DFT results

| crystal | symmetry | system | functional | result |
|---|---|---|---|---|
| AlGa4N2P3 | R3m | - | LDA | calculated bandgap 0.0 eV |
| K2CsBr3 | P-3m1 | - | LDA | m_e* 0.36 m₀ |
| TaRh2 | - | (001) film, about 12 Å thick, with Ir for the outermost Rh | r²SCAN | work function 4.2 eV |
| Fe2PtNi | I4/mmm | (100) surface, 7.3 Å film | BEEF-vdW | work function 4.9 eV |